Simulation summary

With MVS, we obtain for tetragonal Ca₂CrO₄ in I4/mmm, #139 a net magnetic moment of 0.29 μB per atom. With hybrid DFT (HSE06), we obtain for orthorhombic ReFeB₂ in Amm2, #38 a net magnetic moment of 0.79 μB per atom. With BEEF-vdW, we obtain for Nb3Fe in C2/m a net magnetic moment of 0.14 μB per atom. With hybrid DFT (HSE06), we obtain for monoclinic BaCrSO in P2₁/m, #11 a net magnetic moment of 0.00 μB per atom. Calculations on La2CrMoO8 in C2 (+3% uniaxial strain along [001], other dimensions held) with PBEsol0 yield a net magnetic moment of 0.17 μB per atom. Calculations on triclinic AgMnInS₃ in P1, #1 ((001) plane strained biaxially by +2%) with Hartree-Fock yield a net magnetic moment of 0.00 μB per atom. With r²SCAN+rVV10, we obtain for TcNiPdSe6 in P312 a net magnetic moment of 0.27 μB per atom. With r²SCAN+rVV10, we obtain for cubic Ni₇Ge in Fm3̄m, #225 a net magnetic moment of 0.47 μB per atom. Calculations on triclinic NaLiNi₂O₄ in P1̄, #2 with hybrid DFT (HSE06) yield a net magnetic moment of 0.25 μB per atom. Calculations on tetragonal MnCo₃Al₂ in P4/mmm, #123 with DFT (r2SCAN) yield a net magnetic moment of 0.78 μB per atom. With DFT (PBEsol), we obtain for orthorhombic Fe₃MnB₂ in Fmm2, #42 a net magnetic moment of 0.90 μB per atom. Calculations on tetragonal FeNiCu₂ in P4mm, #99 with TM yield a net magnetic moment of 0.81 μB per atom.